Compound & Case & Method & Remark & Result \\
\hline
F at a subsurface interstitial site of Sc-terminated ScSi(010) & axes c < a < b, the most weakly bound atom of an adsorbed layer of 10.3 F atoms/nm² (6 per cell), with the others left on the surface, most stable site 2.15 to 4.3 Å deep & rev-vdW-DF2 & - & Δr_max of the host atoms (due to all F in the cell) 1.11 Å; energy cost of the host-lattice distortion caused by all F atoms in the cell together 4.73 eV \\
P at a subsurface interstitial site of Si-terminated IrSi(011) & b < a < c setting, P coverage 1.3 nm⁻², lowest-energy site 2.15–4.3 Å deep & rev-vdW-DF2 & a whole plane shifted sideways, so it may depend on the slab's size & maximum host-atom displacement 0.93 Å; E_strain(host) 3.26 eV \\